{"compound": "GeSe", "system": "2D sheet, +2.25% uniaxial strain along a shortest lattice vector, other dimensions held", "method": "DFT-LDA", "E_strain [meV per atom]": 3.735, "uniaxial membrane stress (negative in compression) [N/m]": 1.307}
{"compound": "rhombohedral Bi2InSbTe6", "space_group": "R3m", "system": "+2.4% biaxial strain in the (0001) plane", "method": "PBE+D3(BJ)", "remark": "doubtful: the gap is so narrow that the bands may be crossed or inverted", "calculated E_gap [eV]": 0.1}
{"compound": "monoclinic In3As2Sb", "space_group": "Cm", "method": "r2SCAN meta-GGA", "volume per atom [Å³ per atom]": 31}
{"compound": "monoclinic In2Ga3Sb3N8", "space_group": "Pm", "method": "PET-OMAD-S (machine-learned potential)", "remark": "without LO-TO splitting", "highest optical phonon frequency at Γ [cm-1]": 759}
{"compound": "monoclinic KCr3O8 (potassium chromium oxide)", "space_group": "C2/m", "system": "no spin", "method": "LDA+U", "remark": "doubtful: it includes the strain energy of another functional's geometry", "energy relative to the FM-initialized state [meV per Cr atom]": 738.0}
{"compound": "monoclinic ZnReS4 (zinc rhenium sulfide)", "space_group": "P2/m", "system": "at 3 GPa", "method": "SevenNet-l3i5 (machine-learned potential)", "remark": "doubtful: it relaxed to a cell whose proportions differ from the given one's by over 8%", "volume per atom [Å³ per atom]": 16}
{"compound": "monoclinic IrPt3Ge2Si2", "space_group": "Pm", "system": "+2% biaxial strain in the (001) plane", "method": "PET-MAD-S 1.6 (machine-learned potential)", "E_strain [meV per atom]": 9.646, "average in-plane stress (tensile positive) [GPa]": 4.660}
{"compound": "orthorhombic Cs2SnBr3I3", "space_group": "Fmm2", "method": "DFT (PBE)", "a-axis lattice constant [Å]": 11.60, "cell parameter along the b axis [Å]": 11.72, "lattice parameter c [Å]": 11.77, "crystal density [g cm⁻³]": 4.170, "average nearest-neighbor distance [Å]": 3.067, "shortest I nearest-neighbour distance [Å]": 2.888}
{"compound": "MoPt2-type VNi2", "system": "-0.5% biaxial strain in the (100) plane", "method": "DFT (PBEsol)", "Fermi velocity averaged over the Fermi surface [10⁵ m/s]": 3.454, "E_strain [meV per atom]": 0.817, "average in-plane stress (tensile positive) [GPa]": -2.121}
{"compound": "hexagonal BeSc2P2S", "space_group": "P-6m2", "method": "DFT (PBEsol)", "electron band mass [m0]": 0.61}
{"compound": "hexagonal Hf-Sc compound HfSc3", "space_group": "P-6m2", "method": "DFT (PBEsol)", "density of states within about 0.2 eV of the Fermi energy [states/eV per atom]": 1.766, "Fermi velocity averaged over the Fermi surface [10⁵ m/s]": 2.112}
{"compound": "tetragonal GaScAl2O6 (gallium scandium aluminum oxide)", "space_group": "I-42m", "method": "DFT (PBEsol)", "calculated minimum direct band gap [eV]": 2.222}
{"compound": "monoclinic ordered SnGe0.5Si1.5N4", "space_group": "Pm", "system": "-0.5% biaxial strain in the (001) plane", "method": "PET-OMAD-S (machine-learned potential)", "volume per atom [Å³ per atom]": 13}
{"compound": "Mn2CoNb2O8", "space_group": "C2/c", "method": "PBE+U", "volume per atom [Å³ per atom]": 12}
{"compound": "monoclinic Ti3SnO8 (titanium tin oxide)", "space_group": "C2/m", "method": "DFT (PBE)", "electron band mass [m0]": 0.73}
{"compound": "tetragonal Pb3SnNb2O9 (lead tin niobium oxide)", "space_group": "P4/mmm", "method": "DFT (PBEsol)", "crystal density [g cm⁻³]": 8.893, "average nearest-neighbor distance [Å]": 2.185, "a-axis lattice constant [Å]": 4.048, "lattice parameter c [Å]": 12.19, "average distance from the Nb site to its 6 nearest neighbors [Å]": 2.023}